Calculations on BaCu3O4 (Cmmm) (+1.5% uniaxial strain along [001]) with sX-LDA (remark: doubtful) yield a largest spin moment on one atom of 0.778 μB.
Calculations on AgHgPTe4 (Pc) with PBEsol+D3(BJ) yield a mean electron mass of 0.07 electron masses.
Calculations on ZnMg4O5 (I4/m, #87) with mTASK (remark: doubtful) yield a hole mass (harmonic mean over directions) of 2.050 m_e.
Calculations on CsLiSe (P-6m2) with PBEsol yield a static permittivity of 8.6.